Q: What does r2SCAN give for KGaSb4 in Pnma?
A: The r2SCAN Boltzmann-transport lattice thermal conductivity κ_l along the best-conducting direction at 300 K is 2.95 W/m·K.

Q: What does r2SCAN give for Bi2In4Se9 in P-3c1?
A: The r2SCAN Boltzmann-transport lattice thermal conductivity κ_l along the best-conducting direction at 300 K is 1.09 W/m·K.

Q: What does r2SCAN give for CuTaO3 in C2/m?
A: The r2SCAN Boltzmann-transport lattice thermal conductivity κ_l along the best-conducting direction at 300 K is 4.92 W/m·K.

Task: estimate the r2SCAN+rVV10 result for Ca4TeSe3 in R3m.
Answer: r2SCAN Boltzmann-transport lattice thermal conductivity κ_l along the best-conducting direction at 300 K 2.95 W/m·K

Task: estimate the r2SCAN result for Y3GaS6 in Cmc2_1.
Answer: r2SCAN Boltzmann-transport lattice thermal conductivity κ_l along the best-conducting direction at 300 K 4.03 W/m·K

Q: What does r2SCAN give for Ra3Lu4O9 in R-3?
A: The r2SCAN Boltzmann-transport lattice thermal conductivity κ_l along the best-conducting direction at 300 K is 1.97 W/m·K.

Task: estimate the r2SCAN result for diboron trioxide-I.
Answer: r2SCAN Boltzmann-transport lattice thermal conductivity κ_l along the best-conducting direction at 300 K 11.12 W/m·K

Q: What does r2SCAN give for stannite CuZn2InS4 in I-42m?
A: The r2SCAN Boltzmann-transport lattice thermal conductivity κ_l along the best-conducting direction at 300 K is 13.61 W/m·K and the r2SCAN isotope effect P = (κ_pure − κ_nat)/κ_nat on the lattice thermal conductivity at 300 K is 1.39 %.

Q: What does r2SCAN give for Cu2MgSiTeS3 in Cm?
A: The r2SCAN Boltzmann-transport lattice thermal conductivity κ_l along the best-conducting direction at 300 K is 4.75 W/m·K.

Q: What does r2SCAN give for In2Si2O7 in C2/m (temperature: 300)?
A: The r2SCAN Boltzmann-transport lattice thermal conductivity κ_l along the best-conducting direction at 300 K is 10.91 W/m·K, the average lattice thermal conductivity κ_L at 300 K without isotope scattering (Boltzmann transport equation, r2SCAN) is 9.31 W/m·K, the τ_4ph⁻¹/τ_tot⁻¹ for heat-carrying modes (r2SCAN-BTE, T = 300 K) is 11.8 %, the r2SCAN BTE mean free path Λ_50 at 50% thermal conductivity accumulation at 300 K is 57.6 nm, the BTE-calculated LTC along the a axis at 300 K using r2SCAN is 9.13 W/m·K and the BTE-calculated b-direction phonon thermal conductivity κ_ph at 300 K in r2SCAN is 7.90 W/m·K.

Task: estimate the r2SCAN result for BiScO4 in P2/c.
Answer: r2SCAN Boltzmann-transport lattice thermal conductivity κ_l along the best-conducting direction at 300 K 12.41 W/m·K

Task: estimate the r2SCAN result for zinc monoselenide.
Answer: r2SCAN Boltzmann-transport lattice thermal conductivity κ_l along the best-conducting direction at 300 K 19.70 W/m·K